[r²SCAN+SOC] La2Pt3InGa4 [P-4m2]: D(E) averaged from about 0.4 eV below to about 0.4 eV above EF = 0.522 states/eV per atom
[r2SCAN meta-GGA] YIrAl4Si2 [P4/mmm], Ge replacing Al (Ge_Al), 1 in 16: D(E) averaged from about 0.4 eV below to about 0.4 eV above EF = 0.269 states/eV per atom
[HSE06 hybrid DFT] AgF3 [Im-3], Cl replacing F (Cl_F), 1 in 24: D(E) averaged from about 0.4 eV below to about 0.4 eV above EF = 0.198 states/eV per atom
[OFR2] Ca20PbSb11 [Amm2]: D(E) averaged from about 0.4 eV below to about 0.4 eV above EF = 0.270 states/eV per atom
[DFT-LDA] TaMoRh3Co3 [P-6m2], neutral Co vacancy, 24-atom cell: D(E) averaged from about 0.4 eV below to about 0.4 eV above EF = 0.994 states/eV per atom, spin polarisation near the Fermi level = -6.99 %, total magnetic moment per cell = 3.007 Bohr magnetons, largest on-site spin moment = 0.489 Bohr magnetons
[r2SCAN meta-GGA] Ta3Mo5 [P4/mmm], W substituting for Mo (next to 2 Mo and 6 Ta), 1 in 20: D(E) averaged from about 0.4 eV below to about 0.4 eV above EF = 0.546 states/eV per atom
[SG4] Ir4PtAl5 [P4/mmm], Si replacing Al (Si_Al) (next to 8 Ir), 1 in 20: D(E) averaged from about 0.4 eV below to about 0.4 eV above EF = 0.223 states/eV per atom
[HSE06 hybrid DFT] CuNi5Se8 [F-43m], Sn replacing Ni (Sn_Ni) (4-fold site), 5% Sn: D(E) averaged from about 0.4 eV below to about 0.4 eV above EF = 0.458 states/eV per atom
[DFT (PBEsol)] MoPt2Si3 [Pmc2_1], neutral Pt antisite on the Si site (Pt_Si) (next to 4 Mo and 2 Pt), 24-atom cell: D(E) averaged from about 0.4 eV below to about 0.4 eV above EF = 0.356 states/eV per atom
[r²SCAN-L] BaCaGa2Si2 [P63/mmc]: D(E) averaged from about 0.4 eV below to about 0.4 eV above EF = 0.385 states/eV per atom
[DFT (PBEsol)] Nb2Ir6AlSi3 [I4mm]: D(E) averaged from about 0.4 eV below to about 0.4 eV above EF = 0.455 states/eV per atom
[r2SCAN meta-GGA] CrPt3 [P6_3/mmc]: D(E) averaged from about 0.4 eV below to about 0.4 eV above EF = 1.240 states/eV per atom, spin polarisation near the Fermi level = 46.06 %, isotropic shear modulus μ (Hill approximation) = 70.74 GPa, isotropic Young's modulus in the Voigt–Reuss–Hill (VRH) scheme = 192.0 GPa, elastic stiffness coefficient c11 = 394.3 GPa, elastic stiffness coefficient c12 = 158.5 GPa